Calculated properties

formula; case; method; remark; result
Mo(110) (clean surface); "surface Mo atom (bonded to 10 Mo, and to Mo of the adsorbate; 0.1 Å above the adsorbate-free surface's top heavy atom) beside intact adsorbed Mo(C6H6)2, adsorption density 0.89 nm⁻²"; r2SCAN on r2SCAN+rVV10 geometries; partly dissociated, with a bond stretched by over 18%; "atoms-in-molecules (AIM) charge on Mo in the ground state 0.08 e; Mo Bader charge (core-hole state, incl. hole charge) -0.38 e"
clean CoSi2(111) with the surface stacking sequence Si/Co/Si; Mo atom (bonded to O and 4 Cl, and to Si and Co of the surface) of intact adsorbed MoOCl4, adsorption density 0.91 nm⁻²; r2SCAN on r2SCAN+rVV10 geometries; "partly dissociated, with a bond stretched by over 18%; at best metastable, as a reacted form is lower"; "atoms-in-molecules (AIM) charge on Mo in the ground state 1.57 e; Mo Bader charge (core-hole state, incl. hole charge) 1.20 e; on-site spin magnetic moment μ_s of Mo (ground state, no core hole) 1.69 μ_B; Mo atomic spin moment (core-hole state) 1.50 μ_B; ΔN_Bader of the adsorbate (core-hole state minus ground state, overestimates charge transfer) 1.20"